We ran r²SCAN on Sc3N2H2 in R-3m, No. 166 and found that its average volume per atom is 10.2 Å3/atom. When BaHf6Ta2Sb4S24 in P-31m, No. 162 is calculated with r²SCAN, the modulus of rigidity is 13 GPa and the elastic modulus (E) is 34 GPa. When Y2Co3GaO8 in P-1, No. 2 is calculated with r²SCAN, the calculated min. direct gap is 0.08 eV. When Pt3AlGeSi in P21/c is calculated with r²SCAN, the magnetic moment per atom is 0.00 Bohr magnetons per atom. We ran r²SCAN on Ba3Ta4O12 in P4/mmm, No. 123 and found that its E_surf for the lowest-energy termination of the most easily formed face is 0.45 J/m^2. We ran r²SCAN on Mg14Rh6IrCu21 in R-3, No. 148 and found that its formation enthalpy is -0.22 eV per atom. We ran r²SCAN+rVV10 on LiBa2Sr2BiTe3 in P6_3/mmc, No. 194 and found that its D_calc is 5.20 g/cm³, its signed distance to the hull of all other phases (positive above) is 10 meV per atom and its cohesive energy E_c is 3.93 eV per atom. We ran r²SCAN+rVV10 on TlPa3O8 in R-3m, No. 166 and found that its modulus of rigidity is 52 GPa and its elastic modulus (E) is 136 GPa.